First-principles data

triclinic Zn<sub>4</sub>Sn<sub>4</sub>AsP<sub>5</sub>Sb<sub>2</sub> (No. 1) by SevenNet-0 (machine-learned potential) → polycrystalline shear modulus in the Voigt-Reuss-Hill approximation 17.73 GPa, Hill Young's modulus E<sub>H</sub> 48.01 GPa, ω<sub>max</sub>(Γ) of the simulation cell 311.8 1/cm, ΔH<sub>mix</sub> relative to Zn<sub>2</sub>Sn<sub>2</sub>As<sub>3</sub>Sb (C2) and Zn<sub>2</sub>Sn<sub>2</sub>P<sub>3</sub>Sb (C2) -1.842 meV/atom, Poisson's ratio (Voigt–Reuss–Hill average) 0.354, longitudinal sound speed in the polycrystalline material 3.994 km/s
rhombohedral Mg<sub>4</sub>IrRh<sub>3</sub> (No. 166) by PBEsol → density of states within about 0.2 eV of the Fermi energy 0.773 states/eV per atom, polycrystalline shear modulus in the Voigt-Reuss-Hill approximation 63.85 GPa, Hill Young's modulus E<sub>H</sub> 165.4 GPa, C11 236.0 GPa, C12 92.60 GPa, C13 75.29 GPa
triclinic AuGaTe<sub>2</sub> (No. 1), neutral tellurium vacancy (site 4 of 4), 32-atom cell by HSE06+D3(BJ) → calculated widest band gap in the vicinity of the Fermi level 0.667 eV, calculated energy separation between the highest filled and lowest empty states 0.667 eV
cubic Y<sub>6</sub>Al<sub>2</sub>N (No. 225), (111) slab, 5.5 Å film by PBEsol → density of states within about 0.2 eV of the Fermi energy 1.296 states/eV per atom
ZrSnSSe3 (Pmn21) by r²SCAN+D3(BJ) → average volume per atom 25.6 Å³/atom
chalcopyrite magnesium silicon phosphide (No. 122), molybdenum on the magnesium site, 10% Mo by r2SCAN → length of lattice vector a 5.647 Å, c 10.41 Å, average distance from the impurity site to the 4 nearest atoms 2.370 Å, lattice volume change on a per-atom basis -0.526 %
hexagonal Y<sub>2</sub>Pt<sub>3</sub>Cu (No. 194), (10-10) slab, 4.7 Å film by r²SCAN+SOC → electron work function 3.55 eV
rhombohedral HfW<sub>2</sub>Fe<sub>9</sub> (No. 166), neutral tungsten vacancy, 36-atom cell, from the pure elements by r²SCAN+rVV10 → defect formation energy 3.26 eV
tetragonal HfTi<sub>2</sub>V<sub>2</sub>N<sub>5</sub> (No. 139) by HSE06 → density of states within about 0.2 eV of the Fermi energy 0.423 states/eV per atom
trigonal NaRhS<sub>2</sub> (No. 164), (11-20) slab, 5.4 Å film by r2SCAN → surface energy per unit area 1.13 J/m^2
Tl2GeF6 (Fm-3m), (110) surface, 9.0 Å film by HSE06 (remark: doubtful: it includes the strain energy of another functional's geometry) → surface energy per unit area 0.09 J/m^2
Co3Ag2Al (C2/m) by SevenNet-0 (machine-learned potential) → E<sub>f</sub> 0.10 eV/atom